First-principles data

aqueous [WO3(C2H3NO2)]²⁻ ion, distorted trigonal bipyramidal, singlet, ligand bound by 1 O on N and 1 carbonyl O; ligand, in any protonation state: acetohydroxamate by B3LYP-D4/C-PCM with no outer waters → bond length from W to the ligand's O on N 2.030 Å, bond length between tungsten and the ligand's carbonyl O 2.156 angstrom, r(W-oxo) 1.780 angstrom